Simulation summary

Task: estimate the r²SCAN result for Ag at the Σ9 (221)[1-10] symmetric tilt grain boundary in bcc Mo (1.12 solute atoms per nm²) (remark: this method missed its lab check).
Answer: segregation energy at the most stable site, relative to the most stable site in bulk Mo (negative = bound) -1.13 eV